Simulation summary

- CdSe(10-10) covered by Er<sub>3</sub>Si<sub>5</sub>: r2SCAN meta-GGA interface energy per unit area -0.412 J/m²
- film of Ag(110) on Co<sub>2</sub>FeAl(110): r2SCAN+rVV10 work of separation 2.68 J/m², d<sub>min</sub> (film–substrate) 2.61 Å, contact potential difference -0.606 eV
- Fm-3m CaF2(110) on C2/m SrBi2O4(100): r2SCAN+rVV10 with HSE06 band edges valence band lineup (CaF<sub>2</sub> measured from SrBi<sub>2</sub>O<sub>4</sub>) -3.14 eV, conduction band lineup (CaF<sub>2</sub> measured from SrBi<sub>2</sub>O<sub>4</sub>) 2.82 eV
- film of Cu<sub>2</sub>GeSe<sub>3</sub>(010) on CaTiO<sub>3</sub>(001): r2SCAN+rVV10 work of separation 0.902 J/m², d<sub>min</sub> (film–substrate) 1.84 Å, potential step due to the interface dipole 1.21 eV
- Co<sub>2</sub>MnSi(110) deposited on BeTe(110): r2SCAN+rVV10 with HSE06 band edges (remark: this method failed a lab check: a barrier's change between two metals on one substrate) electron Schottky barrier 0.977 eV, hole Schottky barrier 1.41 eV
- Fd-3m ZnGa2O4(110) on F-43m ZnSe(110): r2SCAN+rVV10 work of separation 1.00 J/m², d<sub>min</sub> (film–substrate) 1.97 Å, potential step due to the interface dipole -0.105 eV
- P63/mmc Ru(0001) on P42/mnm SnO2(100), fit 2: r2SCAN+rVV10 d<sub>min</sub> (film–substrate) 1.96 Å, potential step due to the interface dipole -0.931 eV
- InN(11-20) covered by SrCl<sub>2</sub>(111): r2SCAN+rVV10 with HSE06 band edges valence band lineup (SrCl<sub>2</sub> measured from InN) -2.07 eV, conduction band lineup (SrCl<sub>2</sub> measured from InN) 3.89 eV